{"compound": "tetragonal Ag2ZnSiTe4", "space_group": "I-4", "method": "r2SCAN + spin-orbit coupling", "remark": "The undoped crystal's own electrons and holes change the coefficient by 10 μV/K or more up to 10¹⁸ per cm³ at 900 K, and the second set's often at heavier doping and lower temperature too. Those values hang on the gap, and on giving electrons and holes the same relaxation time. r2SCAN usually makes a gap too narrow. HSE06 gives these bands a gap of 1.38 eV", "intrinsic conductivity per unit relaxation time (σ/τ) at T = 600 K [×10¹⁸ per Ω m s]": 0.00027, "intrinsic conductivity per unit relaxation time (σ/τ) at T = 900 K [×10¹⁸ per Ω m s]": 0.012}
{"compound": "monoclinic AsSeS", "space_group": "C2/m", "method": "HSE06 + spin-orbit coupling", "intrinsic conductivity per unit relaxation time (σ/τ) at T = 600 K [×10¹⁸ per Ω m s]": 0.012, "intrinsic conductivity per unit relaxation time (σ/τ) at T = 900 K [×10¹⁸ per Ω m s]": 0.23}
{"compound": "ZnIn4P4S", "space_group": "R3m", "method": "r2SCAN + spin-orbit coupling", "remark": "The undoped crystal's own electrons and holes change the coefficient by 10 μV/K or more up to 10¹⁸ per cm³ at 900 K, and the second set's often at heavier doping and lower temperature too. Those values hang on the gap, and on giving electrons and holes the same relaxation time. r2SCAN usually makes a gap too narrow. HSE06 gives these bands a gap of 1.36 eV", "intrinsic conductivity per unit relaxation time (σ/τ) at T = 600 K [×10¹⁸ per Ω m s]": 0.00025, "intrinsic conductivity per unit relaxation time (σ/τ) at T = 900 K [×10¹⁸ per Ω m s]": 0.010}
{"compound": "hexagonal AlSe", "space_group": "P63/mmc", "method": "HSE06 + spin-orbit coupling", "undoped electrical conductivity over relaxation time along the a axis at 900 K [×10¹⁸ per Ω m s]": 0.00013, "undoped electrical conductivity over relaxation time along the c axis at 900 K [×10¹⁸ per Ω m s]": 0.00028}